DFT results

crystal & space group & case & functional & remark & result \\
\hline
monoclinic ZrO2 & P2_1/c, #14 & V_{O}, on the O site with 4 Zr neighbours at a mean 2.21 Å, net spin 1 μB at charge +1 and 0 μB at charge 0, in a metastable form at charge +1 & r²SCAN & such values missed their lab check & relaxation energy in charge state +1, from the equilibrium geometry of charge state 0 0.83 eV; Huang–Rhys factor for lattice relaxation after the charge-state change 0 → +1, evaluated in charge state +1 19; ħω_eff, charge state q = +1, along the +1/0 configuration coordinate 34 meV; relaxation energy in charge state 0, from the equilibrium geometry of charge state +1 0.81 eV; Huang–Rhys factor for lattice relaxation after the charge-state change +1 → 0, evaluated in charge state 0 19; ħω_eff, charge state q = 0, along the +1/0 configuration coordinate 35 meV \\
wurtzite GaN & - & W_{i}, net spin 0 μB at charge +4 and 1 μB at charge +3, in a metastable form at charge +4 & HSE06 & such values missed their lab check & relaxation energy in charge state +4, from the equilibrium geometry of charge state +3 0.64 eV; Huang–Rhys factor for lattice relaxation after the charge-state change +3 → +4, evaluated in charge state +4 20; ħω_eff, charge state q = +4, along the +4/+3 configuration coordinate 27 meV; relaxation energy in charge state +3, from the equilibrium geometry of charge state +4 0.69 eV; Huang–Rhys factor for lattice relaxation after the charge-state change +4 → +3, evaluated in charge state +3 20; ħω_eff, charge state q = +3, along the +4/+3 configuration coordinate 29 meV \\
alpha-quartz SiO2 & - & Au_{Si}, net spin 0 μB at charge -1 and 1 μB at charge -2 & HISS & a lower electronic state was found; such values missed their lab check & relaxation energy in charge state -1, from the equilibrium geometry of charge state -2 2.31 eV; relaxation energy in charge state -2, from the equilibrium geometry of charge state -1 2.37 eV \\
c-Si & - & Y_{i}, net spin 2 μB at charge +1 and 3 μB at charge 0 & HISS & the spin is unsure; such values missed their lab check & relaxation energy in charge state +1, from the equilibrium geometry of charge state 0 0.06 eV; Huang–Rhys factor for lattice relaxation after the charge-state change 0 → +1, evaluated in charge state +1 2.2; ħω_eff, charge state q = +1, along the +1/0 configuration coordinate 29 meV; relaxation energy in charge state 0, from the equilibrium geometry of charge state +1 0.05 eV; Huang–Rhys factor for lattice relaxation after the charge-state change +1 → 0, evaluated in charge state 0 1.9; ħω_eff, charge state q = 0, along the +1/0 configuration coordinate 28 meV \\
4H-SiC & - & Pd_{Si}, on the hexagonal site of Si, net spin 0 μB at charge +2 and 1 μB at charge +1 & r²SCAN & such values missed their lab check & relaxation energy in charge state +2, from the equilibrium geometry of charge state +1 0.23 eV; Huang–Rhys factor for lattice relaxation after the charge-state change +1 → +2, evaluated in charge state +2 3.5; ħω_eff, charge state q = +2, along the +2/+1 configuration coordinate 49 meV; relaxation energy in charge state +1, from the equilibrium geometry of charge state +2 0.24 eV; Huang–Rhys factor for lattice relaxation after the charge-state change +2 → +1, evaluated in charge state +1 3.7; ħω_eff, charge state q = +1, along the +2/+1 configuration coordinate 53 meV \\
β-Ga2O3 & - & V_{Ga}, on the Ga site with 4 O neighbours at a mean 1.84 Å, net spin 1 μB at charge 0 and 2 μB at charge -1, in a metastable form at charge 0 & DD-r²SCAN & one charge is never the lowest (negative U); may be a broken-symmetry spin state; such values missed their lab check & relaxation energy in charge state 0, from the equilibrium geometry of charge state -1 1.25 eV; Huang–Rhys factor for lattice relaxation after the charge-state change -1 → 0, evaluated in charge state 0 31; ħω_eff, charge state q = 0, along the 0/-1 configuration coordinate 36 meV; relaxation energy in charge state -1, from the equilibrium geometry of charge state 0 1.59 eV; Huang–Rhys factor for lattice relaxation after the charge-state change 0 → -1, evaluated in charge state -1 37; ħω_eff, charge state q = -1, along the 0/-1 configuration coordinate 39 meV \\
monoclinic HfO2 & - & C_{O}, on the O site with 3 Hf neighbours at a mean 2.08 Å, net spin 0 μB at charge +2 and 1 μB at charge +1, in a metastable form at charge +2 & HISS & one charge is never the lowest (negative U); the spin is unsure; a lower electronic state was found; such values missed their lab check & relaxation energy in charge state +2, from the equilibrium geometry of charge state +1 1.33 eV; Huang–Rhys factor for lattice relaxation after the charge-state change +1 → +2, evaluated in charge state +2 32; ħω_eff, charge state q = +2, along the +2/+1 configuration coordinate 37 meV; relaxation energy in charge state +1, from the equilibrium geometry of charge state +2 1.31 eV; Huang–Rhys factor for lattice relaxation after the charge-state change +2 → +1, evaluated in charge state +1 33; ħω_eff, charge state q = +1, along the +2/+1 configuration coordinate 35 meV \\
InGaZnO4 & P2/m, #10 & Sn_{Ga}-V_{O} associate, with its cations ordered, on the O site with 1 Ga + 3 In neighbours at a mean 2.15 Å, net spin 0 μB at charge +3 and 1 μB at charge +2, in a metastable form at charge +2 & r²SCAN & one charge is never the lowest (negative U); the pair isn't bound at some charges; such values missed their lab check & relaxation energy in charge state +3, from the equilibrium geometry of charge state +2 1.32 eV \\
wurtzite ZnO & P63mc & Li on Zn's site, net spin 1 μB at charge 0 and 0 μB at charge -1 & DD-r²SCAN & this level is far from its measurements; from an extrapolated curve; such values missed their lab check & relaxation energy in charge state 0, from the equilibrium geometry of charge state -1 0.87 eV; Huang–Rhys factor for lattice relaxation after the charge-state change -1 → 0, evaluated in charge state 0 30 \\
β-Si3N4 & - & Pb_{Si}, net spin 0 μB at charge 0 and 1 μB at charge -1 & r²SCAN & one charge is never the lowest (negative U); such values missed their lab check & relaxation energy in charge state 0, from the equilibrium geometry of charge state -1 0.94 eV; Huang–Rhys factor for lattice relaxation after the charge-state change -1 → 0, evaluated in charge state 0 17; ħω_eff, charge state q = 0, along the 0/-1 configuration coordinate 47 meV; relaxation energy in charge state -1, from the equilibrium geometry of charge state 0 0.90 eV; Huang–Rhys factor for lattice relaxation after the charge-state change 0 → -1, evaluated in charge state -1 18; ħω_eff, charge state q = -1, along the 0/-1 configuration coordinate 43 meV \\
hexagonal La2O3 & - & Mn_{La}, net spin 2 μB at charge +4 and 1 μB at charge +3 & DD-r²SCAN & the spin is unsure; may be a broken-symmetry spin state; such values missed their lab check & relaxation energy in charge state +4, from the equilibrium geometry of charge state +3 1.07 eV; Huang–Rhys factor for lattice relaxation after the charge-state change +3 → +4, evaluated in charge state +4 44; ħω_eff, charge state q = +4, along the +4/+3 configuration coordinate 20 meV; relaxation energy in charge state +3, from the equilibrium geometry of charge state +4 1.21 eV; Huang–Rhys factor for lattice relaxation after the charge-state change +4 → +3, evaluated in charge state +3 46; ħω_eff, charge state q = +3, along the +4/+3 configuration coordinate 22 meV \\
zinc-blende SiGe & F-43m, #216 & V_{Ge}, an ordered alloy, net spin 0 μB at charge 0 and 1 μB at charge -1 & HISS & the same atoms are lower as another defect; a lower electronic state was found; the spin is unsure; such values missed their lab check & relaxation energy in charge state 0, from the equilibrium geometry of charge state -1 0.18 eV; Huang–Rhys factor for lattice relaxation after the charge-state change -1 → 0, evaluated in charge state 0 17; ħω_eff, charge state q = 0, along the 0/-1 configuration coordinate 11 meV; relaxation energy in charge state -1, from the equilibrium geometry of charge state 0 0.24 eV; Huang–Rhys factor for lattice relaxation after the charge-state change 0 → -1, evaluated in charge state -1 20; ħω_eff, charge state q = -1, along the 0/-1 configuration coordinate 12 meV \\
zinc-blende GaP & F-43m & Tc on Ga's site, net spin 1 μB at charge +1 and 0 μB at charge 0 & HISS & such values missed their lab check & relaxation energy in charge state +1, from the equilibrium geometry of charge state 0 0.10 eV; Huang–Rhys factor for lattice relaxation after the charge-state change 0 → +1, evaluated in charge state +1 3.7; ħω_eff, charge state q = +1, along the +1/0 configuration coordinate 24 meV; relaxation energy in charge state 0, from the equilibrium geometry of charge state +1 0.10 eV; Huang–Rhys factor for lattice relaxation after the charge-state change +1 → 0, evaluated in charge state 0 3.6; ħω_eff, charge state q = 0, along the +1/0 configuration coordinate 26 meV \\
wurtzite AlN & - & B_{Al}, net spin 1 μB at charge +1 and 0 μB at charge 0 & HSE06 & from an extrapolated curve; such values missed their lab check & relaxation energy in charge state +1, from the equilibrium geometry of charge state 0 1.67 eV; Huang–Rhys factor for lattice relaxation after the charge-state change 0 → +1, evaluated in charge state +1 32 \\
HfZrO4 & Pc & Cu on Hf's site, net spin 3 μB at charge 0 and 2 μB at charge -1 & r²SCAN & the same atoms are lower as another defect; the spin is unsure; from an extrapolated curve; such values missed their lab check & relaxation energy in charge state 0, from the equilibrium geometry of charge state -1 0.83 eV; Huang–Rhys factor for lattice relaxation after the charge-state change -1 → 0, evaluated in charge state 0 25 \\